Computed values

[r²SCAN+rVV10] a free-standing (-111) film of 5 cation layers cut from monoclinic (P21/c) ZrO2, in-plane lattice relaxed, with areas as cut, bare (remark: this method missed its lab check): cation layer 1–2 spacing change vs. bulk (layer 1 at surface, avg. of both sides) = 1.0 %, cation layer 2–3 spacing change vs. bulk (layer 1 at surface, avg. of both sides) = 0.8 %
[r²SCAN+rVV10] free-standing (011) slab of polar orthorhombic (Pca21) HfO2 with 8 cation layers, polar axis ∥ c, 1 O_ads (peroxide)/37 Å² on each face (remark: not checked against measurements; it may have no barrier to the lower form; only metastable): percent change in the distance between cation planes 1 and 2 with respect to the bulk (counting from the positively polarized surface) = -26.7 %, percent change in the distance between cation planes 2 and 3 with respect to the bulk (counting from the positively polarized surface) = 15.5 %, percent change in the distance between cation planes 3 and 4 with respect to the bulk (counting from the positively polarized surface) = -3.5 %, percent change in the distance between cation planes 4 and 5 with respect to the bulk (counting from the positively polarized surface) = 4.2 %, percent change in the distance between cation planes 5 and 6 with respect to the bulk (counting from the positively polarized surface) = -5.1 %, percent change in the distance between cation planes 6 and 7 with respect to the bulk (counting from the positively polarized surface) = 24.4 %
[r²SCAN+rVV10] free-standing (111) slab of monoclinic (P21/c) Hf0.5Zr0.5O2 with 5 cation layers, alternating Hf and Zr planes, 4 O per surface per 49 Å² cell replaced by 2 F each (remark: not checked against measurements): relative change in interlayer spacing from the bulk value for cation layers 1 and 2 (layer 1 at the face with the higher vacuum level) = 2.9 %, relative change in interlayer spacing from the bulk value for cation layers 2 and 3 (layer 1 at the face with the higher vacuum level) = 0.1 %, relative change in interlayer spacing from the bulk value for cation layers 3 and 4 (layer 1 at the face with the higher vacuum level) = 0.1 %, relative change in interlayer spacing from the bulk value for cation layers 4 and 5 (layer 1 at the face with the higher vacuum level) = 0.3 %